## alpha-quartz SiO2 (P3221), Sc on Si's site, charge 0, spin 1/2, about C1 symmetry, nucleus: Si with 4 O at 1.59 to 1.63 Å, 4.18 Å from the atom with the most spin
PBEsol on HSE06 geometries results
remark: HSE06, which gave the structure, may spread the hole too far
Voronoi spin population of the atom: 0.000 electrons

## Si(111) terminated with one F per outermost Si atom, etch step (*Si)3SiF + H(g) → (*Si)2SiHF + *Si• (H• breaking the Si-Si back bond), 1.15 nm² cell
HSE06-D3(BJ)//r2SCAN+rVV10 with a CCSD(T) cluster correction results
remark: this method missed its lab check on barriers; its electronic state is in doubt; semilocal DFT tends to lower or remove radicals' barriers; the saddle may be that of another motion
Eb,rev: 0.85 eV

## freestanding Hf₀.₅Zr₀.₅O₂ membrane with (111) faces and 5 cation layers, derived from the polar oIII polymorph (Pca2_1), polar axis c, Hf and Zr in alternate planes, with 1 × (O²⁻ added on the positive face and O²⁻ taken off on the negative face) per 45 Å² cell
r2SCAN+rVV10 results
remark: not checked against measurements; it may have no barrier to the lower form; only metastable
layer-averaged bond length for cation layer 1 (layer 1 at the positive polar face): 2.100 Å
layer-averaged bond length for cation layer 2 (layer 1 at the positive polar face): 2.142 Å
layer-averaged bond length for cation layer 3 (layer 1 at the positive polar face): 2.136 Å
layer-averaged bond length for cation layer 4 (layer 1 at the positive polar face): 2.134 Å
layer-averaged bond length for cation layer 5 (layer 1 at the positive polar face): 2.095 Å

## aqueous hydrolysis of the Si-N bond of Si(OH)₃-N(SiH₃)₂ (Si3N4 cluster model) assisted by ethylenediamine (EDA), 3 further explicit waters, etchant at 1 mol/L, associative path
LC-ωPBE-D3(BJ)/SMD//B3LYP-D4 results
remark: this method missed its lab check
ΔG(separated reactants → reactant complex) at 25 °C: 0.1 kJ mol⁻¹
activation free energy ΔG‡ from the isolated reactants to TS1 at 25 °C (H transfer with formation of the Si-O bond): 57.3 kJ mol⁻¹
relative free energy ΔG of the adduct IM1 at 25 °C (separated reactants taken as zero): 35.6 kJ mol⁻¹
ΔG‡(TS2, H transfer) measured from the separated reactants at 25 °C: 59.5 kJ mol⁻¹
free energy of intermediate 2 (an adduct) with respect to the isolated reactants at 25 °C: 53.8 kJ mol⁻¹
product-complex free energy at 25 °C, referenced to the free reactants: -21.5 kJ mol⁻¹